DFT results

Within r²SCAN ΔSCF on r²SCAN+rVV10 geometries, a surface Al atom (bonded to 3 Al, and to 2 Cl and W of the adsorbate; 1.4 Å above the adsorbate-free surface's top heavy atom; one of 2 alike) beside the adsorbed product of the step WCl4* → WCl3* + Cl* (earlier: WCl5 dissociates at its bond to Cl) on clean (111) surface of aluminum (surface coverage 0.91 nm⁻²) (remark: its lab check passed, but had no case like this; the product may have lower forms) is found to have a binding energy of the Al 2p3/2 photoemission line (zero at the Fermi level, calibrated using one measured line) of 73.30 eV, an Al 2p3/2 core-level shift with respect to the substrate line of 0.65 eV, a ΔBE_initial(Al 2p3/2) vs. substrate peak of 0.35 eV and a relaxation contribution to the Al 2p3/2 chemical shift with respect to the substrate peak of 0.30 eV.